Within HSE06, the O_N-Ti_Al complex in AlN (charge +1, spin 1/2, about Cs symmetry, nucleus: Al with 4 N at 1.88 to 1.89 Å, 3.23 Å from the atom with the most spin) is found to have a ²⁷Al quadrupolar coupling constant of -1.48 MHz, a quadrupolar asymmetry parameter ηQ of 0.44, a local spin population from Voronoi analysis of 0.008 electrons, a Ns↑ − Ns↓ in the atom's PAW sphere of 0.002 electrons, a site-projected net spin of p character (PAW sphere) of 0.003 electrons and a Nd↑ − Nd↓ in the atom's PAW sphere of 0.001 electrons.